Calculated properties

formula & space group & theory & remark & E$_{form}$ [eV/atom] \\
\hline
GaAlS$_3$ & Cm & PBE+D3 & doubtful: it includes the strain energy of another functional's geometry & -0.9 \\
RuNi$_4$Si$_{10}$ & R$\bar{3}$m & revPBE & - & -0.3 \\
Na$_2$TaNbS$_6$ & R3 & r2SCAN meta-GGA & - & -1.1 \\
AgV2F7 & C2/c & PBE+U & - & -2.8 \\
Ga2NP & P-4m2 & DFT (PBEsol) & - & -0.3 \\
SrCaRuO$_4$ & I4mm & RPBE & doubtful: it includes the strain energy of another functional's geometry & -1.9 \\
BAl$_3$As$_4$ & P$\bar{4}$3m & PET-OMat-S (machine-learned potential) & - & -0.2 \\
HfGeO4 & P-4m2 & MACE-MPA-0+D3(BJ) (machine-learned potential) & - & -2.6 \\
BaSrTi2O6 & Amm2 & DFT (PBE) & - & -2.9 \\
Y$_3$AlO$_6$ & R3 & DFT-LDA & doubtful: it includes the strain energy of another functional's geometry & -3.7 \\
KAgPdBr$_4$ & Pmmm & DFT (PBE) & - & -0.8 \\
CrTiHfN$_3$ & I4mm & SCAN & - & -1.6 \\